DFT results

## La3BeInS7(21-30) surface (space group P6_3, no. 173)
the study of adsorption in HSE06+D4 (starting from r2SCAN's structures) results
HSE06-D4 adsorption energy of CO: -0.53 eV